Calculated properties

ZnScSi (P-6m2), neutral B at an interstitial site, vs. pure elements, 36 atoms/cell by DFT (PBE) (remark: doubtful) => E_f 1.41 eV
ZnCd2S3 (Imm2), neutral vacancy on the Cd sublattice, vs. pure elements, 30 atoms/cell by DFT (PBE) (remark: doubtful) => E_f 3.96 eV
rocksalt PbSe, neutral Se-on-Pb antisite, in the lead-rich limit, using a cell of 32 atoms by PET-OMat-S (machine-learned potential) => E_f 3.70 eV
WTaS2Se2 (P-6m2), neutral vacancy on the Se sublattice, vs. pure elements, 24 atoms/cell by PBE+D3(BJ) => E_f 3.28 eV
SnPbSeTe (R3m), neutral vacancy on the Te sublattice, vs. pure elements, 28 atoms/cell by DFT (PBEsol) => E_f 1.71 eV
Hf2Zr2CN2 (R3m), neutral Hf interstitial, 28-atom cell, from the pure elements by DFT (PBEsol) => E_f 6.66 eV
Al6GaPAs6 (Imm2), neutral native Ga interstitial, vs. pure elements, 28 atoms/cell by PBEsol+D3 (remark: doubtful: it includes the strain energy of another functional's geometry) => E_f 2.36 eV
Ga6P5As (P3m1), neutral P vacancy (site 3 of 5), 48-atom cell, from the pure elements by DFT (PBEsol) => E_f 3.14 eV
NbTa2VC4 (Pmm2), neutral Nb-on-C antisite (site 4 of 4), vs. pure elements, 32 atoms/cell by DFT (PBEsol) => E_f 4.82 eV
MnLiO2 (P2/c), neutral native Li interstitial, vs. pure elements, 32 atoms/cell by DFT (PBE) => E_f 0.26 eV
MgLi (Amm2), neutral vacancy on the Li sublattice, in-plane strain: -1.5% biaxial, plane: (10-10), cell size: 32 atoms, μ_Li at the Li-rich limit by PBE+D3(BJ) (remark: doubtful: it includes the strain energy of another functional's geometry) => E_f 1.04 eV
Mo2Ti2CN (I-4m2), neutral native Mo interstitial, vs. pure elements, 30 atoms/cell by MACE-MPA-0 (machine-learned potential) => E_f 2.62 eV